With HSE06 hybrid DFT, we obtain for Si incorporated on the Zr sublattice in monoclinic zirconium(IV) oxide (lowest formation energy configuration for each q) (remark: the supercell may bias an open shell's anisotropy; not checked against measurements) a (0/-1) charge transition level above the VBM at -1.5% hydrostatic volume change of 4.814 eV, a (0/-1) charge transition level above the VBM at +1.5% hydrostatic volume change of 4.764 eV, a (0/-1) charge transition level above the VBM at -2% biaxial strain in the (001) plane of 5.225 eV, a (0/-1) charge transition level above the VBM at +2% biaxial strain in the (001) plane of 4.526 eV, a Fermi level above E_V at which the stable charge state changes between 0 and -1, at -1% strain under uniaxial stress along [100] of 4.870 eV and a Fermi level above E_V at which the stable charge state changes between 0 and -1, at +1% strain under uniaxial stress along [100] of 4.686 eV.
With r2SCAN meta-GGA, we obtain for an O atom (bonded to 2 In and 2 Zn at 1.95 to 2.17 Å) in amorphous 2:1:1 indium-gallium-zinc oxide (undefected host, quenched structure no. 6) (remark: such values missed their lab check; a learned potential made the glass) a ¹⁷O quadrupolar coupling constant C_Q of -2.10 MHz and a η (EFG) of 0.55.
With HSE06 on r²SCAN geometries, we obtain for an O atom (bonded to 1 In, 1 Ga and 2 Zn; 3.50 Å from the defect) at interstitial H (charge -1; as H on metal; nearest metals In at 1.8 Å, In at 2.9 Å, Zn at 3.3 Å, In at 3.4 Å and Zn at 3.5 Å) in low-density non-crystalline InGaZnO4 (mass density 5.24 g/cm³) (remark: such values missed their lab check; a learned potential made the glass; usually not the lowest form at this charge) a ¹⁷O quadrupolar coupling constant C_Q of 1.70 MHz.
With PBE0-D3(BJ)//ωB97X-D3(BJ), we obtain for gas-phase ion-pair production with cation rearrangement (e⁻ + Ta(CF3)F4 → Ta(CF3)F3⁺ + F⁻ + e⁻) (remark: not checked against measurements) a 0 K thermochemical limit for the reaction of 9.41 eV.
With r2SCAN meta-GGA, we obtain for F on O's site in alpha-SnO (P4/nmm) (charge +1, atom: Sn with 3 O at 2.14 to 2.23 Å and 1 F at 2.37 Å, 2.4 Å from the defect) a Sn Bader charge q (ground state) of 1.33 e and a shift in the QTAIM atomic charge of Sn from its value in the defect-free crystal of 0.01 e.
Calculations on a vacancy of Si next to a vacancy of Si in 4H-SiC (P63mc) (on the hexagonal site of Si and the quasi-cubic site of Si, net spin 6 μB at charge -2 and 5 μB at charge -3, in a metastable form at charge -2 and -3) with r2SCAN meta-GGA (remark: the same atoms are lower as another defect; the pair isn't bound at some charges; such energies were too low in their lab check) yield a vertical optical emission energy, conduction band to defect, charge -2 before capture of 0.08 eV, a vertical photoionization energy for electron emission from charge state -3 of 0.59 eV, a vertical emission energy for radiative capture of a hole by the defect in charge state -3 of 2.02 eV and an E_abs for hole photoemission to the valence band from q = -2 (vertical) of 2.53 eV.
Calculations on stepped Mo(321) with one Mo atom at a depth of 2.3 Å replaced by Mn with rev-vdW-DF2 (remark: this method missed its lab check on pure metals) yield an E_f(Mn_Mo) referenced to a free Mn atom and solid Mo of -3.42 eV.
With r²SCAN+rVV10//rev-vdW-DF2, we obtain for HiPr-amd adsorbed on Ni-terminated δ-Ni2Si(100) (axes b < a < c) (HiPr-amd: N,N'-diisopropylacetamidine) (remark: the same calculation in rev-vdW-DF2 missed its lab check) an adsorption energy E_ads (negative = bound) of -2.28 eV and a formation energy relative to CH4(g), NH3(g) and H2(g) of 5.32 eV.
Calculations on dicobalt silicide (Pnma) with r²SCAN+rVV10//rev-vdW-DF2 (remark: only collinear orders in a small cell were searched) yield a total magnetic moment per formula unit of 1.53 Bohr magnetons and a maximum on-site magnetic moment of 1.02 Bohr magnetons.
With transition-state theory on optB88-vdW//r²SCAN+rVV10, we obtain for the reaction [C6H6N]* + MoCl5 → Cl* + [C6H6N]MoCl4 at a full inhibitor layer of aniline (bound by aniline + OH* → C6H6N* + H2O; 4.2 per nm²) on Cu2O(100) with 5.6 bridging OH per nm² (a model of copper's native oxide) (1.43 nm² cell, gas at 10 Pa) (remark: not checked against measurements; a surface atom is drawn up, over an unknown barrier; from a constrained structure, not a true saddle; its electronic state is in doubt; with estimated vibrations) a log10 of the reactive sticking coefficient at 400 °C of -14.5.
With HSE06 on r²SCAN+rVV10 geometries, we obtain for a free-standing (100) slab of antipolar orthorhombic (Pbca) Hf0.5Zr0.5O2 with 2 cation layers (orientation given in the axes of a 10.0 × 5.2 × 5.1 Å cell, Hf planes alternating with Zr planes, both faces clean) (remark: not checked against measurements; the k-mesh can miss a band edge) a bulk-referenced electron affinity (average of the two surfaces) of 2.54 eV.
With PBE0-D3(BJ)/SMD//B3LYP-D4 with no outer waters, we obtain for the aqueous ligand exchange [CeF2(H2O)6]²⁺ + F⁻ → [CeF3(H2O)5]⁺ + H2O (remark: the same calculation in ωB97M-V/SMD missed its lab check; the method's mean absolute error on like measurements is 8.8 log units) a log10 K_assoc at T = 25 °C of 21.7.
Calculations on the Ru interstitial in α-aluminum(III) oxide (total magnetic moment 1 μB for q = +3 and 0 μB for q = +2, metastable configuration at q = +2) with r²SCAN + one-dimensional multiphonon theory with HSE06 coupling (remark: the repulsion is overstated; such values missed their lab check badly, and real capture can be far faster) yield a direct non-radiative multiphonon capture cross-section for holes at 300 K, defect initially in charge state +2 of 4.4e-22 cm².
Calculations on ZrO2:Ce (Pca2₁, Ce on 9.38% of cation sites) (σ = 0, single SQS configuration, Zr29Ce3O64) with GGA-PBEsol yield a ⟨ε^S⟩, static relative permittivity of 28.8, a clamped static relative permittivity along a (long axis) of 24.2, a static dielectric tensor component ε_22 at constant strain of 30.6 and an ε_33^S (static, polar axis c) of 31.6.
With RPBE//rev-vdW-DF2, we obtain for dissociation of adsorbed SiBr2I2 into SiBrI2* and Br* on Si-terminated t-WSi2(112) (tetragonal) a saddle-point energy with respect to the gaseous reactant of 0.09 eV.
With rev-vdW-DF2, we obtain for an ordered monolayer of the carboxylic acid C11H5F17O2 (R-COOH → RCOO* + H*, R = 1H,1H,2H,2H-perfluorodecyl, H* on a surface anion) on clean (001) surface of monoclinic HfO2 (grafting density 1.9 molecules/nm², 1 per simulation cell) (remark: this kind of calculation missed its lab check; such changes were mostly too negative; includes a rearrangement of the surface) a coating-induced vacuum level shift without band bending of -0.26 eV.
Calculations on gaseous YCp2Ph with PBE0-D3(BJ) yield a permanent dipole moment of 1.18 D, an ε_HOMO of -6.38 eV, a calculated HOMO-LUMO energy gap of 5.11 eV, a zero-point vibrational energy of 673.4 kJ/mol, a standard molar entropy S°_m(298 K) of 538 J/(mol K) and a harmonic ν̃ of the most intense IR band of 794 1/cm.
Calculations on the gas-phase dissociative electron attachment e⁻ + Zr(CH2SiMe3)Cl3 → Zr(CH2SiMe3)Cl2⁻ + Cl with PBE0-D3(BJ)//ωB97X-D3(BJ) (remark: not checked against measurements; a ground state's spin is unsure) yield a 0 K thermochemical limit for the reaction of 4.02 eV.
Calculations on the (110) surface of CuAl (C2/m) (outer planes as cut: Cu/Al/Al/Al at depths of 0.0/0.5/0.9/1.4 Å, axes: 12.1 × 4.1 × 6.9 Å) with RPBE//rev-vdW-DF2 (remark: not checked against measurements) yield a work function φ of 4.2 eV.
With RPBE//rev-vdW-DF2, we obtain for the reaction TiF4* + AlH2* → AlH2F* + TiF3* on the Al-terminated Al3Ti(110) surface (remark: this method puts whole depositions too far uphill) a surface reaction energy ΔE, each adsorbate in its own cell of 0.35 eV.
Calculations on a 5-layer stack of MoS2 in AbA BcB AbA CaC AcA stacking (sites lettered from the bottom, anions in capitals) with optB86b-vdW (remark: not checked against measurements) yield a VB edge position relative to E_vac on the upper side of -5.429 eV and an E_C − E_vac,top of -4.486 eV.
With r²SCAN+rVV10, we obtain for a shorted capacitor of wurtzite GaN (0001) between Hf(0001) electrodes (8 cation planes thick, hcp Hf strained to fit the film, single domain) (remark: not checked against measurements) a bulk value of the average out-of-plane cation–anion polar shift of 0.64 Å.
With r²SCAN+rVV10, we obtain for HfCl4 adsorbed on a full inhibitor layer of ethanol (bound by EtOH + OH* → C2H5O* + H2O; 4.1 per nm²), less one molecule per cell, on amorphous TiO2 with 4.1 OH/nm² (1.46 nm² supercell) (remark: one patch of a glass that a learned potential made) a shortest distance from the molecule's Cl to the surface's Ti of 2.63 Å, a shortest distance from the molecule's Hf to the surface's O of 2.15 Å, a shortest distance from the molecule's Hf to an inhibitor's O of 2.12 Å, a vertical distance of the precursor's Hf above the undisturbed layer's highest heavy atom of -0.4 Å and a total Bader charge of the adsorbed molecule of -0.12 e.
With r2SCAN meta-GGA, we obtain for the I_2 stacking fault on (0001) in cadmium monosulfide (P63mc) (3% tensile strain normal to the plane, including the work done against the constant normal stress) (remark: not checked against measurements) a planar fault energy of 9.7 mJ/m².